First-principles data

compound  case  theory  remark  result
gaseous W(CO)4(NH3)⁺  doublet, cation of: amminetetracarbonyltungsten  ωB97X-D3(BJ)  -  Hirshfeld charge on the W atom 0.33 e; least positive Hirshfeld charge on one carbonyl ligand 0.06 e; most positive Hirshfeld charge on one carbonyl ligand 0.09 e; Hirshfeld charge on the ammine ligand 0.38 e; Hirshfeld spin population on the W atom 0.64; lowest Hirshfeld spin population on one carbonyl ligand 0.00
gaseous WCl4(OH)⁺  singlet, cation of: tetrachloro(hydroxo)tungsten  ωB97X-D3(BJ)  -  Hirshfeld charge on the W atom 0.74 e; least positive Hirshfeld charge on one Cl atom 0.01 e; most positive Hirshfeld charge on one Cl atom 0.06 e; Hirshfeld charge on the hydroxo ligand 0.07 e
gaseous WO2(NMe2)⁻  singlet, anion of: (dimethylamido)dioxotungsten  ωB97X-D3(BJ)  -  Hirshfeld charge on the W atom 0.22 e; Hirshfeld charge on each O atom -0.49 e; Hirshfeld charge on the dimethylamido ligand -0.23 e
gaseous WO(NH2)⁻  triplet, anion of: amidooxotungsten  ωB97X-D3(BJ)  a ground state's spin is unsure  Hirshfeld charge on the W atom -0.23 e; Hirshfeld charge on the O atom -0.49 e; Hirshfeld charge on the amido ligand -0.28 e; Hirshfeld spin population on the W atom 2.02; Hirshfeld spin population on the O atom -0.03; Hirshfeld spin population on the amido ligand 0.01